## InS (indium(II) sulfide) [P6_3/mmc], sheet, 3 layers
PBE0@PBE results
IP: 6.75 eV

## Sn2Ge2Se3S, sheet
r2SCAN+rVV10 results
remark: doubtful
IP: 4.83 eV

## (11-20)-oriented wurtzite copper monochloride surface [P6_3mc], 3.8 Å film
LDA results
IP: 5.21 eV

## (11-20)-oriented In3P2As surface [P3m1], 8.4 Å film
PBEsol results
IP: 5.12 eV

## SnPbO2 [P4/nmm], sheet, 1 layer
PBE0@PBE results
remark: doubtful
IP: 5.42 eV

## Zr2O2STe [P21], (100) surface, 11.6 Å film
HSE06@PBE results
IP: 5.75 eV

## 6H-cadmium diiodide [P-3m1], sheet, 2 layers
LDA results
IP: 6.28 eV

## (11-20)-oriented In3P2Sb surface [P3m1], 8.7 Å film
LDA results
IP: 5.13 eV

## HfZrO4 (hafnium zirconate) [Pmmn], (010) facet, 7.2 Å film
HSE06@PBE results
IP: 7.17 eV

## (0001)-oriented β-trisilicon tetranitride surface, 5.9 Å film
WC results
IP: 6.19 eV

## (11-20)-oriented B2NP surface [R3m], 7.3 Å film
LDA results
IP: 5.26 eV

## WS3 (tungsten(VI) sulfide) [P4/ncc], sheet, 1 layer
rev-vdW-DF2 results
IP: 5.94 eV